Calculated properties

zirconium cobalt germanide ZrCoGe (space group P4/nmm) | DFT-r2SCAN | Zr 4d contribution to N(E$_{F}$) in states per eV per Zr atom 0.45 | Co 3d contribution to N(E$_{F}$) in states per eV per Co atom 0.53 | Ge 4s contribution to N(E$_{F}$) in states per eV per Ge atom 0.011 | Ge 4p contribution to N(E$_{F}$) in states per eV per Ge atom 0.21
Cu$_{3}$Se$_{2}$S (space group Cc) | DFT-r2SCAN | distance between the nearest copper and sulfur atoms 2.22 angstrom | distance between the nearest copper and selenium atoms 2.36 angstrom
Rb3ReH8 (space group I-42m) | DFT-r2SCAN | in-plane (ab) electron effective mass 1.0 m_0 | electron m* (∥ c) 0.94 m_0
Ac$_{3}$O$_{4}$At (space group P4/mmm) | DFT-r2SCAN | Ac 6d electron count per atom (filled states) 1.2 | actinium 6d band centre (filled states only, valence band top at zero) -1.60 eV | Ac 5f electron count per atom (filled states) 0.4 | actinium 5f band centre (filled states only, valence band top at zero) -1.01 eV | O 2p electron count per atom (filled states) 4.7 | oxygen 2p band centre (filled states only, valence band top at zero) -1.03 eV